Simulation summary

1. ordered Sn0.5Si0.5O2 in #4: PW91 (remark: doubtful) hole eff. mass (directional harmonic avg.) 5.487 m₀
2. SnSTe in #156, two-dimensional crystal, 3 layers: r2SCAN+D3(BJ) (remark: doubtful) electron work function 5.0 eV
3. CoFe, (110)-cut slab, about 10 Å thick, with Hf for the outermost Fe: PBEsol DOS within ~0.2 eV of E_F 0.643 states/eV per atom, spin polarization P close to the Fermi level -11.03 %, maximum local spin moment 2.788 μB
4. MgZnSSe(11-20) slab in #156, 10.1 Å film: r2SCAN electron affinity 3.2 eV
5. TaRu2Al in #123, Mo(Ta), 1 in 8: PBE DOS within ~0.4 eV of E_F 0.338 states/eV per atom, spin polarization P close to the Fermi level 6.72 %, total spin magnetic moment of the cell 0.957 μB, maximum local spin moment 0.436 μB
6. Ga4AlSb5 in R3m, (11-20) surface, 8.8 Å film: PBEsol VBM depth below vacuum 4.6 eV
7. RuCo3Ni2 in P3m1: PET-OMat-S (machine-learned potential) lowest Γ-point phonon frequency excluding acoustic modes (imaginary reported as negative) 77.19 cm-1
8. FeSi-type CoSi(001) slab, 6.6 Å film: optB86b-vdW electron work function 4.7 eV; vs expt.: CoSi (P213): work function 4.87 eV (polycrystal)